Computed values

hydroxylated m-HfO2(001) at a bridging OH coverage of 7.6 nm⁻², surface O atom (bonded to 2 Hf; accepting an H bond from N; 0.8 Å below the adsorbate-free surface's top heavy atom) beside reacted Sn(NMe2)4 (turned into C8H25N4Sn (with H from the slab, on Hf and O)), coverage = 0.95/nm2 / HSE06 ΔSCF on r2SCAN+rVV10 geometries (remark: its lab check passed, but had no case like this; other products may be lower) / E_B(O 1s) (adsorbate-free surface E_vac = 0, calibrated to one experimental line): 534.45 eV / O 1s chemical shift referenced to the substrate's own O 1s line: -0.86 eV